First-principles data

1. Si: r²SCAN K0 97 GPa; vs lab value: bulk modulus = 98.8 GPa (300 K)
2. TaW (P4/nmm): r²SCAN K0 254 GPa
3. DyNiCuSi₂ (P4/nmm): r²SCAN K0 140 GPa
4. TaNb₂Sn (P-4m2): r²SCAN K0 178 GPa
5. Ho2AgIn3 (P3m1): r²SCAN K0 69 GPa
6. AlWO4 (Pmn21): PBEsol K0 127 GPa
7. Mg2OsH6 (Fm-3m): r²SCAN K0 84 GPa
8. LiZn3 (P-3m1): r²SCAN K0 64 GPa
9. YAgO2 (P63/mmc): r²SCAN K0 116 GPa
10. RhSn (P6/mmm): r²SCAN K0 150 GPa
11. W2OsN (P63/mmc): r²SCAN K0 391 GPa
12. CaNiO₃ (Cmcm): r²SCAN K0 176 GPa
13. K₂Pt₂Ge (Immm): r²SCAN K0 55 GPa
14. Nb₂VO₄ (Pnnm): r²SCAN+U K0 181 GPa
15. ScIrSeS₂ (Pnma): r²SCAN K0 109 GPa
16. Sr₂GaIrAsO₃ (P4/nmm): PBEsol K0 103 GPa